Calculated properties

RPBE//rev-vdW-DF2 run on the reaction CH2CCHCH* → CH2CCHC* + H* on Si-terminated PtSi(011) (axes b < a < c) (remark: not checked against measurements) finished: ΔE of reaction with adsorbates at infinite separation = 1.23 eV
RPBE//rev-vdW-DF2 run on the reaction SiH3F* → SiH2F* + H* on Ni/Si-terminated NiSi(111) (remark: not checked against measurements) finished: ΔE of reaction with adsorbates at infinite separation = -1.16 eV